Computed values

BaNi2In2 [P4/nmm] | DFT (r2SCAN) | imaginary part of the dielectric constant due to interband transitions at 0.5 eV 63 | imaginary part of the dielectric constant due to interband transitions at 0.75 eV 43 | imaginary part of the dielectric constant due to interband transitions at 1 eV 36 | imaginary part of the dielectric constant due to interband transitions at 1.25 eV 28 | imaginary part of the dielectric constant due to interband transitions at 1.5 eV 20 | imaginary part of the dielectric constant due to interband transitions at 2 eV 13
DyRhGe$_2$ [No. 71] | DFT (r2SCAN) | imaginary part of the dielectric constant due to interband transitions at 3 eV 12 | imaginary part of the dielectric constant due to interband transitions at 5 eV 10
La2Ni6B [R-3m] | DFT (r2SCAN) | imaginary part of the dielectric constant due to interband transitions at 3 eV 19 | imaginary part of the dielectric constant due to interband transitions at 5 eV 8.5
SrCoPH [No. 129] | DFT (r2SCAN) | imaginary part of the dielectric constant due to interband transitions at 3 eV 4.4 | imaginary part of the dielectric constant due to interband transitions at 5 eV 4.8
SrScCu$_2$ [No. 123] | DFT (r2SCAN) | imaginary part of the dielectric constant due to interband transitions at 3 eV 8.6 | imaginary part of the dielectric constant due to interband transitions at 5 eV 6.5
MgPd$_{14}$Sb [No. 123] | DFT (r2SCAN) | imaginary part of the dielectric constant due to interband transitions at 3 eV 10 | imaginary part of the dielectric constant due to interband transitions at 5 eV 5.3
BaAg2In3 [Cmcm] | DFT (r2SCAN) | imaginary part of the dielectric constant due to interband transitions at 0.5 eV 34 | imaginary part of the dielectric constant due to interband transitions at 0.75 eV 30 | imaginary part of the dielectric constant due to interband transitions at 1 eV 49 | imaginary part of the dielectric constant due to interband transitions at 1.25 eV 45 | imaginary part of the dielectric constant due to interband transitions at 1.5 eV 36 | imaginary part of the dielectric constant due to interband transitions at 2 eV 25
LaRu$_2$GeC [No. 63] | DFT (r2SCAN) | imaginary part of the dielectric constant due to interband transitions at 3 eV 16 | imaginary part of the dielectric constant due to interband transitions at 5 eV 7.9
La2Ni3RuGa4 [P-4m2] | DFT (r2SCAN) | imaginary part of the dielectric constant due to interband transitions at 0.5 eV 65 | imaginary part of the dielectric constant due to interband transitions at 0.75 eV 55 | imaginary part of the dielectric constant due to interband transitions at 1 eV 47 | imaginary part of the dielectric constant due to interband transitions at 1.25 eV 33 | imaginary part of the dielectric constant due to interband transitions at 1.5 eV 26 | imaginary part of the dielectric constant due to interband transitions at 2 eV 20
TiRh5P [P4/mmm] | DFT (r2SCAN) | imaginary part of the dielectric constant due to interband transitions at 0.5 eV 59 | imaginary part of the dielectric constant due to interband transitions at 0.75 eV 49 | imaginary part of the dielectric constant due to interband transitions at 1 eV 35 | imaginary part of the dielectric constant due to interband transitions at 1.25 eV 33 | imaginary part of the dielectric constant due to interband transitions at 1.5 eV 25 | imaginary part of the dielectric constant due to interband transitions at 2 eV 25
TaNiAl [No. 74] | DFT (r2SCAN) | imaginary part of the dielectric constant due to interband transitions at 3 eV 14 | imaginary part of the dielectric constant due to interband transitions at 5 eV 8.2
Pt2InSn [Pmmn] | DFT (r2SCAN) | imaginary part of the dielectric constant due to interband transitions at 0.5 eV 21 | imaginary part of the dielectric constant due to interband transitions at 0.75 eV 9.1 | imaginary part of the dielectric constant due to interband transitions at 1 eV 9.3 | imaginary part of the dielectric constant due to interband transitions at 1.25 eV 15 | imaginary part of the dielectric constant due to interband transitions at 1.5 eV 18 | imaginary part of the dielectric constant due to interband transitions at 2 eV 9.3
Ti2Ni4Cu3 [P-3m1] | DFT (r2SCAN) | imaginary part of the dielectric constant due to interband transitions at 0.5 eV 105 | imaginary part of the dielectric constant due to interband transitions at 0.75 eV 75 | imaginary part of the dielectric constant due to interband transitions at 1 eV 36 | imaginary part of the dielectric constant due to interband transitions at 1.25 eV 29 | imaginary part of the dielectric constant due to interband transitions at 1.5 eV 26 | imaginary part of the dielectric constant due to interband transitions at 2 eV 26
Sc4Ir3Al16 [P4/mmm] | DFT (r2SCAN) | imaginary part of the dielectric constant due to interband transitions at 0.5 eV 35 | imaginary part of the dielectric constant due to interband transitions at 0.75 eV 29 | imaginary part of the dielectric constant due to interband transitions at 1 eV 36 | imaginary part of the dielectric constant due to interband transitions at 1.25 eV 33 | imaginary part of the dielectric constant due to interband transitions at 1.5 eV 31 | imaginary part of the dielectric constant due to interband transitions at 2 eV 24
Mg$_2$Ir$_2$Ge [No. 71] | DFT (r2SCAN) | imaginary part of the dielectric constant due to interband transitions at 3 eV 8.3 | imaginary part of the dielectric constant due to interband transitions at 5 eV 11
ordered Hf$_{0.5}$Ti$_{0.5}$Ni$_2$ [No. 216] | DFT (r2SCAN) | imaginary part of the dielectric constant due to interband transitions at 3 eV 15 | imaginary part of the dielectric constant due to interband transitions at 5 eV 6.5